C17H20O3 (P-1)
functional: r²SCAN+rVV10
Bader volume averaged over C sites: 8.7 Å^3
Bader volume averaged over H sites: 6.6 Å^3
Bader volume averaged over O sites: 16.8 Å^3

Rb3K2CuAs2 (rubidium potassium copper arsenide) (R-3m)
functional: r²SCAN+rVV10
Bader volume averaged over Rb sites: 29.3 Å^3
Bader volume averaged over K sites: 22.9 Å^3
Bader volume averaged over Cu sites: 23.1 Å^3
Bader volume averaged over As sites: 48.9 Å^3

ordered V3Ga0.5Al0.5 (Amm2)
functional: r²SCAN
Bader volume averaged over V sites: 12.9 Å^3
Bader volume averaged over Ga sites: 17.4 Å^3
Bader volume averaged over Al sites: 14.8 Å^3

La2ZrIrP2O2 (P-4m2)
functional: r²SCAN
Bader volume averaged over La sites: 19.6 Å^3
Bader volume averaged over Zr sites: 13.2 Å^3
Bader volume averaged over Ir sites: 23.5 Å^3
Bader volume averaged over P sites: 23.9 Å^3
Bader volume averaged over O sites: 13.3 Å^3

Mg-Zn-Al compound MgZn4Al (F-43m)
functional: r²SCAN
Bader volume averaged over Mg sites: 6.3 Å^3
Bader volume averaged over Zn sites: 17.4 Å^3
Bader volume averaged over Al sites: 18.4 Å^3

C11H14ClNO2 (P2_1)
functional: r²SCAN+rVV10
Bader volume averaged over C sites: 9.2 Å^3
Bader volume averaged over H sites: 6.1 Å^3
Bader volume averaged over O sites: 16.0 Å^3
Bader volume averaged over N sites: 14.1 Å^3
Bader volume averaged over Cl sites: 29.8 Å^3

Y4AgTe3 (Cmmm)
functional: r²SCAN+rVV10
Bader volume averaged over Ag sites: 37.0 Å^3
Bader volume averaged over Y sites: 17.2 Å^3
Bader volume averaged over Te sites: 40.4 Å^3

Ba3Mn2MoO9 (barium manganese molybdenum oxide) (P-3m1)
functional: r²SCAN+U
Bader volume averaged over Ba sites: 20.7 Å^3
Bader volume averaged over Mn sites: 8.0 Å^3
Bader volume averaged over Mo sites: 8.3 Å^3
Bader volume averaged over O sites: 12.3 Å^3

Ca-Ir-Zn compound CaIrZn3 (Cmcm)
functional: r²SCAN
Bader volume averaged over Ca sites: 13.9 Å^3
Bader volume averaged over Ir sites: 22.9 Å^3
Bader volume averaged over Zn sites: 17.7 Å^3

KGeO(PO4) (Pna2_1)
functional: r²SCAN
Bader volume averaged over K sites: 19.2 Å^3
Bader volume averaged over Ge sites: 6.0 Å^3
Bader volume averaged over P sites: 2.7 Å^3
Bader volume averaged over O sites: 14.3 Å^3

RbCdGeP2 (P-1)
functional: r²SCAN+rVV10
Bader volume averaged over Rb sites: 27.8 Å^3
Bader volume averaged over Cd sites: 21.2 Å^3
Bader volume averaged over Ge sites: 17.2 Å^3
Bader volume averaged over P sites: 30.9 Å^3

Ti3Mn5P4 (Pm)
functional: r²SCAN
Bader volume averaged over Ti sites: 9.7 Å^3
Bader volume averaged over Mn sites: 11.2 Å^3
Bader volume averaged over P sites: 17.3 Å^3

Ba3Mg2Sn9 (Immm)
functional: r²SCAN
Bader volume averaged over Ba sites: 29.6 Å^3
Bader volume averaged over Mg sites: 8.8 Å^3
Bader volume averaged over Sn sites: 37.1 Å^3

Y-Pd-Ga compound YPd4Ga6 (P-6m2)
functional: r²SCAN
Bader volume averaged over Y sites: 16.5 Å^3
Bader volume averaged over Pd sites: 19.7 Å^3
Bader volume averaged over Ga sites: 14.8 Å^3

Pb2Se5 (lead selenide) (P1)
functional: r²SCAN+rVV10
Bader volume averaged over Pb sites: 25.5 Å^3
Bader volume averaged over Se sites: 28.5 Å^3

Mg-Pd-Al compound Mg2Pd3Al2 (R-3m)
functional: r²SCAN
Bader volume averaged over Mg sites: 5.6 Å^3
Bader volume averaged over Pd sites: 27.7 Å^3
Bader volume averaged over Al sites: 9.9 Å^3

bromopyromorphite (Pb5(PO4)3Br)
functional: r²SCAN
Bader volume averaged over Pb sites: 21.2 Å^3
Bader volume averaged over P sites: 2.9 Å^3
Bader volume averaged over O sites: 15.1 Å^3
Bader volume averaged over Br sites: 29.7 Å^3

BaAg4As3 (barium silver arsenide) (P4/mmm)
functional: r²SCAN
Bader volume averaged over Ba sites: 25.8 Å^3
Bader volume averaged over Ag sites: 20.5 Å^3
Bader volume averaged over As sites: 23.4 Å^3

KMgCoH6 (P312)
functional: r²SCAN
Bader volume averaged over K sites: 22.3 Å^3
Bader volume averaged over Mg sites: 6.0 Å^3
Bader volume averaged over Co sites: 12.2 Å^3
Bader volume averaged over H sites: 10.3 Å^3

Na5Ca2Fe3(PO4)6 (P1)
functional: r²SCAN+U
Bader volume averaged over Na sites: 8.7 Å^3
Bader volume averaged over Ca sites: 11.4 Å^3
Bader volume averaged over Fe sites: 7.8 Å^3
Bader volume averaged over P sites: 2.8 Å^3
Bader volume averaged over O sites: 14.7 Å^3

VMn2Rh (P4/mmm)
functional: r²SCAN
Bader volume averaged over V sites: 11.8 Å^3
Bader volume averaged over Mn sites: 12.3 Å^3
Bader volume averaged over Rh sites: 18.6 Å^3

C6H12O4S (P2_1)
functional: r²SCAN+rVV10
Bader volume averaged over C sites: 6.8 Å^3
Bader volume averaged over H sites: 4.6 Å^3
Bader volume averaged over O sites: 14.5 Å^3
Bader volume averaged over S sites: 25.8 Å^3

Rb3AuClF (P2_1/m)
functional: r²SCAN+rVV10
Bader volume averaged over Rb sites: 27.8 Å^3
Bader volume averaged over Au sites: 49.5 Å^3
Bader volume averaged over Cl sites: 39.5 Å^3
Bader volume averaged over F sites: 18.7 Å^3

Ba2SrNbO6 (barium strontium niobium oxide) (C2/m)
functional: r²SCAN
Bader volume averaged over Ba sites: 24.2 Å^3
Bader volume averaged over Sr sites: 15.8 Å^3
Bader volume averaged over Nb sites: 8.8 Å^3
Bader volume averaged over O sites: 15.2 Å^3